compound, symmetry, method, mean imaginary dielectric constant ε₂ due to interband transitions at wavelengths of 800 to 2500 nm
trigonal Ir2RhNi2, "P-3m1, No. 164", r²SCAN, 88
L11 PdAg, R-3m, r²SCAN, 21
orthorhombic InAuAg2Ba, "Imm2, No. 44", r²SCAN, 37
tetragonal Zn2RuY3, "P4/mmm, No. 123", r²SCAN, 18
tetragonal SnCu4Ca2As3, "P-4m2, No. 115", r²SCAN, 20
Pd4Se, Fdd2, r²SCAN, 51
rhombohedral GaCu2Pd4Sr, "R-3m, No. 166", r²SCAN, 40
Nb5S2, C2/c, r²SCAN, 50
orthorhombic AlPt3Rh, "Cmcm, No. 63", r²SCAN, 59
monoclinic CuTeSe4, "P2/c, No. 13", r²SCAN+rVV10, 16
tetragonal CmIr3P, "I4mm, No. 107", r²SCAN, 44
monoclinic SnRhSb, "P2_1/c, No. 14", r²SCAN, 18
SrCa2Zn6, P6/mmm, r²SCAN, 23
Li2La2Si3, Cmcm, r²SCAN, 19
rhombohedral Pd3Mg2Sb2, "R3m, No. 160", r²SCAN, 17
tetragonal Rh5ScY2Si2, "P4/mbm, No. 127", r²SCAN, 33
PdAg5Au4, P4/mmm, r²SCAN, 20
monoclinic SnSc6As2Se3, "C2/m, No. 12", r²SCAN, 8.4
tetragonal ZnWZr2, "P4/mmm, No. 123", r²SCAN, 33
tetragonal Co4ScLaB4, "P4/mmm, No. 123", r²SCAN, 40
ZrNbIn2, P4/mmm, r²SCAN, 33
Mg2PtGe2, C2/m, r²SCAN, 23
rhombohedral LaB2C, "R-3m, No. 166", r²SCAN, 13
monoclinic Sc4SbAs2Se, "P2/m, No. 10", r²SCAN, 6.2
tetragonal Sn3Rh4Mg, "I4/mmm, No. 139", r²SCAN, 27
L10 IrNb, -, r²SCAN, 16
trigonal Ga2Zn2MgBa, "P-3m1, No. 164", r²SCAN, 20
Mg3Rh2Ag, P4/mmm, r²SCAN, 38
tetragonal SnHfSb, "P4/nmm, No. 129", r²SCAN, 17
tetragonal NiY2N2, "I4/mmm, No. 139", r²SCAN, 23
tetragonal PtPd2Ta, "I4/mmm, No. 139", r²SCAN, 14
Y3GeS2, P-3m1, r²SCAN, 9.0